Simulation summary

## OH-bearing amorphous Al₂O₃ in reconstructed form, with HCl added at 3.6 per nm², recoil ejection of AlCl(OH2) from the surface, recoil group: whole AlCl(OH₂), direction: outward normal, Al-O bonds to surface: 3, depth of group's Al below highest atom: 1.47 Å, cell: 1.11 nm², temperature: 0 K
r2SCAN molecular dynamics results
remark: not checked against measurements; a learned potential made the glass; it's so stretched that it may come apart
outward kinetic energy left to the AlCl(OH)2(ClH) once it has escaped (estimated after a recoil of 11.46 eV): 1.25 eV